## bixbyite In2O3, Na replacing In (Na_In), In site surrounded by 6 O atoms averaging 2.18 Å away, m_tot(q = -1) = 1 μB, m_tot(q = -2) = 0 μB
HISS results
remark: one charge is never the lowest (negative U); the host also self-traps holes; such values missed their lab check
vertical emission energy for radiative hole capture at charge state -2: 0.48 eV
vertical photoionisation energy for hole release from charge state -1: 3.07 eV

## baddeleyite-type HfO2, C–Sn complex (C_O–Sn_Hf), O site surrounded by 4 Hf atoms averaging 2.20 Å away, m_tot(q = -1) = 1 μB, m_tot(q = -2) = 0 μB
DD-r2SCAN results
remark: one charge is never the lowest (negative U); the host also self-traps holes; such values missed their lab check
vertical emission energy for radiative hole capture at charge state -2: 2.56 eV
vertical photoionisation energy for hole release from charge state -1: 4.59 eV

## α-Al2O3, Zn–H complex (Zn_Al–H_i), N↑ − N↓ equivalent to 1 μB at q = -1 and 0 μB at q = -2
DD-r2SCAN results
remark: one charge is never the lowest (negative U); the pair isn't bound at some charges; such values missed their lab check
photon energy of vertical emission on electron capture at charge -1, if radiative: 1.48 eV
vertical optical transition energy for electron ionization at q = -2: 5.98 eV
vertical emission energy for radiative hole capture at charge state -2: 4.17 eV
vertical photoionisation energy for hole release from charge state -1: 8.67 eV

## InGaZnO4 [P2/m, no. 10], Hf–vacancy complex (Hf_In–V_Ga), cation-ordered structure, In site coordinated by 6 O, average distance 2.19 Å, total magnetic moment 1 μB for q = +1 and 2 μB for q = 0, metastable configuration for q = +1
HSE06 results
remark: may be a broken-symmetry spin state; one charge is never the lowest (negative U); such energies were too low in their lab check
photon energy of vertical emission on electron capture at charge +1, if radiative: 1.54 eV
vertical photoionisation energy for hole release from charge state +1: 1.48 eV

## monoclinic ZrO2 [P21/c, no. 14], N replacing O (N_O), O site surrounded by 3 Zr atoms averaging 2.09 Å away, m_tot(q = +3) = 0 μB, m_tot(q = +2) = 1 μB, q = +3 not in its ground-state configuration
DD-r2SCAN results
remark: one charge is never the lowest (negative U); a lower electronic state was found; such values missed their lab check
photon energy of vertical emission on electron capture at charge +3, if radiative: 3.69 eV

## anatase TiO2 [I41/amd], Fe on Ti's site, net spin 4 μB at charge 0 and 5 μB at charge -1
DD-r2SCAN results
remark: the host also self-traps holes; such values missed their lab check
vertical emission energy for radiative hole capture at charge state -1: 0.17 eV
vertical photoionisation energy for hole release from charge state 0: 2.42 eV

## beta-Ga2O3 [C2/m], vacancy of Ga next to interstitial H, on the Ga site with 4 O neighbours at a mean 1.84 Å, net spin 1 μB at charge +1 and 2 μB at charge 0, in a metastable form at charge +1
HSE06 results
remark: may be a broken-symmetry spin state; one charge is never the lowest (negative U); the spin is unsure; such energies were too low in their lab check
photon energy of vertical emission on electron capture at charge +1, if radiative: 2.00 eV

## wurtzite GaN [P63mc, no. 186], Al–Li complex (Al_Ga–Li_Ga), N↑ − N↓ equivalent to 2 μB at q = 0 and 1 μB at q = -1
DD-r2SCAN results
remark: such values missed their lab check
photon energy of vertical emission on electron capture at charge 0, if radiative: 2.07 eV
vertical photoionisation energy for hole release from charge state 0: 1.62 eV

## zinc-blende CdTe [F-43m], vacancy of Cd, net spin 1 μB at charge -1 and 0 μB at charge -2
HISS results
remark: one charge is never the lowest (negative U); such values missed their lab check
photon energy of vertical emission on electron capture at charge -1, if radiative: 0.85 eV
vertical photoionisation energy for hole release from charge state -1: 1.00 eV

## diamond cubic Si, B–Se complex (B_Si–Se_Si), N↑ − N↓ equivalent to 0 μB at q = +1 and 1 μB at q = 0
DD-r2SCAN results
remark: such values missed their lab check
photon energy of vertical emission on electron capture at charge +1, if radiative: 0.32 eV
vertical optical transition energy for electron ionization at q = 0: 0.38 eV
vertical emission energy for radiative hole capture at charge state 0: 0.77 eV
vertical photoionisation energy for hole release from charge state +1: 0.83 eV

## hexagonal La2O3 [P-3m1, no. 164], N replacing O (N_O), N↑ − N↓ equivalent to 1 μB at q = 0 and 0 μB at q = -1
r2SCAN results
remark: the host also self-traps holes; such energies were too low in their lab check
vertical emission energy for radiative hole capture at charge state -1: 0.81 eV
vertical photoionisation energy for hole release from charge state 0: 2.42 eV

## MgO [Fm-3m], Nb on Mg's site, net spin 1 μB at charge +2 and 2 μB at charge +1
r2SCAN results
remark: such energies were too low in their lab check
photon energy of vertical emission on electron capture at charge +2, if radiative: 1.56 eV
vertical optical transition energy for electron ionization at q = +1: 4.00 eV
vertical emission energy for radiative hole capture at charge state +1: 1.69 eV
vertical photoionisation energy for hole release from charge state +2: 4.14 eV

## beta-Si3N4, P–O complex (P_Si–O_i), total spin moment of 0 μB in the +1 charge state and 1 μB in the 0 charge state, with a metastable structure in the 0 charge state
HISS results
remark: the pair isn't bound at some charges; such values missed their lab check
photon energy of vertical emission on electron capture at charge +1, if radiative: 0.43 eV
vertical optical transition energy for electron ionization at q = 0: 3.92 eV
vertical emission energy for radiative hole capture at charge state 0: 2.70 eV
vertical photoionisation energy for hole release from charge state +1: 6.20 eV

## zinc-blende ZnSe, Se vacancy (V_Se), N↑ − N↓ equivalent to 1 μB at q = +1 and 0 μB at q = 0
HISS results
remark: one charge is never the lowest (negative U); such values missed their lab check
photon energy of vertical emission on electron capture at charge +1, if radiative: 0.25 eV
vertical photoionisation energy for hole release from charge state +1: 2.61 eV